DFT results

NaScSe$_2$ [P-3m1] | DSH | calculated band gap: 2.7 eV
CdPtSn [F-43m] | r2SCAN+SOC | volume per atom: 22 Å3/atom
AgZnAsS$_4$ [I-4] | PBEsol | lowest optical phonon frequency at Γ (imaginary shown as negative): 58.55 cm⁻¹ | relative permittivity ε$_r$ (electronic contribution, averaged over directions): 8.646 | static refractive index n(0) averaged over directions: 2.941 | birefringence Δn (n$_e$ − n$_o$): -0.022
InAl$_5$Sb$_6$ [P3m1] | LAK (remark: doubtful: it includes the strain energy of another functional's geometry) | formation energy from the elements: -0.2 eV per atom